Simulation summary

Calculations on a (100) surface slab of CoPt2Ni4 (about 8 Å thick (on the ordered crystal's own axes), with Pd for the outermost Pt) with PBEsol yield a net magnetization of 0.8 μ_B/atom. Calculations on the (11-20) facet of CaLa2ZrO6 in R-3 (6.0 Å film) with LDA yield an EA of 2.2 eV. Calculations on ZnSnBi2 in I-42d with PBEsol yield a lowest optical phonon frequency at Γ (imaginary shown as negative) of 25.00 cm^-1. With r2SCAN+rVV10, we obtain for the (001) surface of Ta2MoO6 in P42/mnm (8.5 Å film) an E_surf of 2.6 J/m². Calculations on the (001) surface of Co4Ni in Immm (18.3 Å film) with PBEsol yield a net magnetization of 1.5 μ_B/atom. Calculations on Cd3Zn3TeS3Se2 in Cm with HSE06 yield a computed band-gap energy of 1.7 eV. Calculations on the H_i[0] defect in Pa3P4 in I-43d (28-atom cell) with r²SCAN yield a near-Fermi-level density of states (DOS, window half-width ≈ 0.4 eV) of 1.219 states/eV per atom. Calculations on the C_S defect (site 3 of 3) in Ta2PdS6 in C2/m (1 in 18) with rVV10 yield a near-Fermi-level density of states (DOS, window half-width ≈ 0.4 eV) of 0.225 states/eV per atom.